Calculated properties

With r2SCAN+rVV10, we obtain for a-In2O3-MgO-GeO2 (43.3 mol% MgO and 7.5 mol% GeO2, balance In2O3) (remark: a learned potential made the glass) a clamped-ion relative permittivity of 4.04 and a static relative permittivity of 14.1.

Calculations on a-Se53As21In17Te9 with r2SCAN+rVV10 (remark: a learned potential made the glass) yield a harmonic specific heat at 500 K of 0.277 J g⁻¹ K⁻¹ and a harmonic specific heat at 600 K of 0.279 J g⁻¹ K⁻¹.

With DFT (r2SCAN), we obtain for amorphous Fe72B15W13 (remark: a learned potential made the glass) a dens. of 9.52 g/cm3.

With r2SCAN+rVV10, we obtain for amorphous Al2O3-doped HfO2 (12.4 mol% Al2O3) (remark: a learned potential made the glass) a dens. of 8.48 g/cm3.

Calculations on a-Te62Ge33Sb5 with a learned potential yield a ρ_mass of 5.506 g/cm3, an atom density of 30.374 atoms/nm³ and a mean number of nearest neighbours per atom of 2.933.

With r2SCAN+rVV10, we obtain for a-Sn0.66Zn0.34O1.66 (remark: a learned potential made the glass; this method failed its lab check; its conductivities tend to be low) an Allen–Feldman thermal conductivity κAF at T = 600 K of 0.937 W/mK.

With r2SCAN with HSE06's shift, we obtain for amorphous Nb67Ti20Pb13 oxide (remark: a learned potential made the glass) a calculated Eg (Tauc) of 4.033 eV and an index of refraction (n) for 633 nm light of 2.172.

Calculations on amorphous Co62B23Zr9Mo6 alloy with DFT (r2SCAN) (remark: a learned potential made the glass) yield a harmonic specific heat at 100 K of 0.212 J g⁻¹ K⁻¹, a harmonic specific heat at 150 K of 0.296 J g⁻¹ K⁻¹, a harmonic specific heat at 200 K of 0.348 J g⁻¹ K⁻¹, a harmonic specific heat at 250 K of 0.381 J g⁻¹ K⁻¹, a harmonic specific heat at 300 K of 0.403 J g⁻¹ K⁻¹ and a harmonic specific heat at 400 K of 0.429 J g⁻¹ K⁻¹.

With r2SCAN+rVV10, we obtain for a-Ta2O5-La2O3 (25 mol% La2O3, balance Ta2O5) (remark: a learned potential made the glass) a minimum thermal conductivity κ_min at 300 K from the Cahill model of 0.76 W/mK, a high-temperature minimum thermal conductivity (Cahill model) of 0.81 W/mK, a compressional wave velocity of 4.17 km/s and a transverse acoustic velocity of 2.14 km/s.

With r2SCAN+rVV10, we obtain for a-B0.58H0.33Si0.09 (density 1.526 g/cm³) (remark: a learned potential made the glass) a calculated pressure of -1.2 GPa.

Calculations on a-Si0.48B0.17C0.24N0.11 (density 2.721 g/cm³) with r2SCAN+rVV10 (remark: a learned potential made the glass) yield a minimum thermal conductivity κ_min at 300 K from the Cahill model of 1.5 W/mK, a high-temperature minimum thermal conductivity (Cahill model) of 2.2 W/mK, a compressional wave velocity of 9.75 km/s and a transverse acoustic velocity of 5.72 km/s.

Calculations on amorphous Si18Ge13Se47Te22 with r2SCAN+rVV10 (remark: a learned potential made the glass) yield a harmonic specific heat at 100 K of 0.203 J g⁻¹ K⁻¹, a harmonic specific heat at 150 K of 0.243 J g⁻¹ K⁻¹, a harmonic specific heat at 200 K of 0.266 J g⁻¹ K⁻¹, a harmonic specific heat at 250 K of 0.280 J g⁻¹ K⁻¹, a harmonic specific heat at 300 K of 0.289 J g⁻¹ K⁻¹ and a harmonic specific heat at 400 K of 0.298 J g⁻¹ K⁻¹.